DFT results

amorphous As<sub>0.27</sub>Se<sub>0.43</sub>S<sub>0.3</sub> | r²SCAN+rVV10 (remark: a learned potential made the glass; this method failed its lab check; its conductivities tend to be low) | κ<sub>AF</sub>(300 K): 0.145 W/m-K | coefficient of thermal diffusivity at room temperature: 0.106 mm²/s
amorphous Hf<sub>0.82</sub>Sc<sub>0.18</sub>O<sub>1.91</sub> | r²SCAN+rVV10 (remark: a learned potential made the glass; this method failed its lab check; its conductivities tend to be low) | κ<sub>AF</sub>(300 K): 0.840 W/m-K | coefficient of thermal diffusivity at room temperature: 0.334 mm²/s
amorphous Ge<sub>0.18</sub>As<sub>0.32</sub>S<sub>0.5</sub> | r²SCAN+rVV10 (remark: a learned potential made the glass; this method failed its lab check; its conductivities tend to be low) | κ<sub>AF</sub>(300 K): 0.183 W/m-K | coefficient of thermal diffusivity at room temperature: 0.130 mm²/s
amorphous Hf<sub>0.67</sub>Mg<sub>0.33</sub>O<sub>1.67</sub> | r²SCAN+rVV10 (remark: a learned potential made the glass; this method failed its lab check; its conductivities tend to be low) | κ<sub>AF</sub>(300 K): 0.844 W/m-K | coefficient of thermal diffusivity at room temperature: 0.324 mm²/s
amorphous Si55H37N8 at 1.890 g/cm³ | r²SCAN+rVV10 (remark: a learned potential made the glass; this method failed its lab check; its conductivities tend to be low) | κ<sub>AF</sub>(300 K): 0.474 W/m-K | coefficient of thermal diffusivity at room temperature: 0.281 mm²/s
amorphous Sb<sub>0.44</sub>S<sub>0.56</sub> | r²SCAN+rVV10 (remark: a learned potential made the glass; this method failed its lab check; its conductivities tend to be low) | κ<sub>AF</sub>(300 K): 0.207 W/m-K | coefficient of thermal diffusivity at room temperature: 0.152 mm²/s
amorphous Si–C (11 at.% Si and 89 at.% C, 3.146 g/cm3) | r²SCAN+rVV10 (remark: a learned potential made the glass; this method failed its lab check; its conductivities tend to be low) | κ<sub>AF</sub>(300 K): 1.66 W/m-K | coefficient of thermal diffusivity at room temperature: 0.772 mm²/s
amorphous Si72Ba28 oxide | r²SCAN+rVV10 (remark: a learned potential made the glass; this method failed its lab check; its conductivities tend to be low) | κ<sub>AF</sub>(300 K): 0.617 W/m-K | coefficient of thermal diffusivity at room temperature: 0.347 mm²/s
amorphous Si<sub>0.75</sub>Mg<sub>0.25</sub>O<sub>1.75</sub> | r²SCAN+rVV10 (remark: a learned potential made the glass; this method failed its lab check; its conductivities tend to be low) | κ<sub>AF</sub>(300 K): 0.979 W/m-K | coefficient of thermal diffusivity at room temperature: 0.517 mm²/s
amorphous Al50Si50 oxynitride with 50% N | r²SCAN+rVV10 (remark: a learned potential made the glass; this method failed its lab check; its conductivities tend to be low) | κ<sub>AF</sub>(300 K): 1.35 W/m-K | coefficient of thermal diffusivity at room temperature: 0.615 mm²/s
amorphous Hf<sub>0.6</sub>La<sub>0.3</sub>Si<sub>0.1</sub>O<sub>1.85</sub> | r²SCAN+rVV10 (remark: a learned potential made the glass; this method failed its lab check; its conductivities tend to be low) | κ<sub>AF</sub>(300 K): 0.748 W/m-K | coefficient of thermal diffusivity at room temperature: 0.322 mm²/s
amorphous In40Sn23Zn23W14 oxide | r²SCAN+rVV10 (remark: a learned potential made the glass; this method failed its lab check; its conductivities tend to be low) | κ<sub>AF</sub>(300 K): 0.690 W/m-K | coefficient of thermal diffusivity at room temperature: 0.286 mm²/s
amorphous Zr<sub>0.64</sub>Ti<sub>0.08</sub>Nb<sub>0.06</sub>Te<sub>0.22</sub>O<sub>2.03</sub> | r²SCAN+rVV10 (remark: a learned potential made the glass; this method failed its lab check; its conductivities tend to be low) | κ<sub>AF</sub>(300 K): 0.852 W/m-K | coefficient of thermal diffusivity at room temperature: 0.360 mm²/s
amorphous La<sub>0.33</sub>Ta<sub>0.29</sub>Ti<sub>0.2</sub>Ge<sub>0.18</sub>O<sub>1.98</sub> | r²SCAN+rVV10 (remark: a learned potential made the glass; this method failed its lab check; its conductivities tend to be low) | κ<sub>AF</sub>(300 K): 0.705 W/m-K | coefficient of thermal diffusivity at room temperature: 0.313 mm²/s
amorphous La<sub>0.37</sub>Sc<sub>0.24</sub>Ti<sub>0.23</sub>Zr<sub>0.16</sub>O<sub>1.69</sub> | r²SCAN+rVV10 (remark: a learned potential made the glass; this method failed its lab check; its conductivities tend to be low) | κ<sub>AF</sub>(300 K): 0.859 W/m-K | coefficient of thermal diffusivity at room temperature: 0.362 mm²/s
amorphous Zr<sub>0.65</sub>Ti<sub>0.22</sub>Ta<sub>0.13</sub>O<sub>2.06</sub> | r²SCAN+rVV10 (remark: a learned potential made the glass; this method failed its lab check; its conductivities tend to be low) | κ<sub>AF</sub>(300 K): 1.02 W/m-K | coefficient of thermal diffusivity at room temperature: 0.403 mm²/s
amorphous Zn69Sn24Al7 oxide | r²SCAN+rVV10 (remark: a learned potential made the glass; this method failed its lab check; its conductivities tend to be low) | κ<sub>AF</sub>(300 K): 0.800 W/m-K | coefficient of thermal diffusivity at room temperature: 0.297 mm²/s
amorphous Ta<sub>0.54</sub>Ti<sub>0.36</sub>Hf<sub>0.1</sub>O<sub>2.27</sub> | r²SCAN+rVV10 (remark: a learned potential made the glass; this method failed its lab check; its conductivities tend to be low) | κ<sub>AF</sub>(300 K): 0.784 W/m-K | coefficient of thermal diffusivity at room temperature: 0.330 mm²/s
amorphous Ge44Si23Te20Se13 | r²SCAN+rVV10 (remark: a learned potential made the glass; this method failed its lab check; its conductivities tend to be low) | κ<sub>AF</sub>(300 K): 0.212 W/m-K | coefficient of thermal diffusivity at room temperature: 0.146 mm²/s
amorphous Ga<sub>0.29</sub>Ge<sub>0.29</sub>In<sub>0.29</sub>Zn<sub>0.13</sub>O<sub>1.58</sub> | r²SCAN+rVV10 (remark: a learned potential made the glass; this method failed its lab check; its conductivities tend to be low) | κ<sub>AF</sub>(300 K): 0.706 W/m-K | coefficient of thermal diffusivity at room temperature: 0.291 mm²/s
amorphous In90Si10 oxide | r²SCAN+rVV10 (remark: a learned potential made the glass; this method failed its lab check; its conductivities tend to be low) | κ<sub>AF</sub>(300 K): 0.742 W/m-K | coefficient of thermal diffusivity at room temperature: 0.306 mm²/s
amorphous In<sub>0.88</sub>Zn<sub>0.12</sub>O<sub>x</sub> | r²SCAN+rVV10 (remark: a learned potential made the glass; this method failed its lab check; its conductivities tend to be low) | κ<sub>AF</sub>(300 K): 0.810 W/m-K | coefficient of thermal diffusivity at room temperature: 0.321 mm²/s
amorphous Zr54Y46 oxynitride with 5% N | r²SCAN+rVV10 (remark: a learned potential made the glass; this method failed its lab check; its conductivities tend to be low) | κ<sub>AF</sub>(300 K): 0.953 W/m-K | coefficient of thermal diffusivity at room temperature: 0.402 mm²/s
amorphous Ge<sub>0.15</sub>Si<sub>0.21</sub>Te<sub>0.56</sub>Se<sub>0.08</sub> | r²SCAN+rVV10 (remark: a learned potential made the glass; this method failed its lab check; its conductivities tend to be low) | κ<sub>AF</sub>(300 K): 0.123 W/m-K | coefficient of thermal diffusivity at room temperature: 0.106 mm²/s